{"compound": "ordered Sc0.5Al0.5N", "space_group": "P4/mmm, tetragonal", "system": "neutral vacancy on the N sublattice (next to 4 Al and 2 Sc), 32-site supercell, all Δμ = 0 relative to the elemental phases", "method": "LDA", "remark": "doubtful: it includes the strain energy of another functional's geometry", "E_form [eV]": 3.7}
{"compound": "CoCu", "space_group": "P-6m2", "system": "(11-20) surface, 6.1 Å film", "method": "r2SCAN", "density of states within about 0.2 eV of the Fermi energy [states/eV per atom]": 0.539, "spin polarisation near the Fermi level [%]": -53.07, "maximum spin magnetic moment on a single atom [μ_B]": 2.063}